According to ωB97X-D3(BJ), the gas-phase ScBr3 + TiCl4 ligand-exchange product complex before dissociation into ScBr2Cl and TiBrCl3 (singlet state) has a Ti-Br distance (bond that the reaction forms) of 2.28 Å and a Ti-Br Mayer bond order (bond that the reaction forms) of 1.33.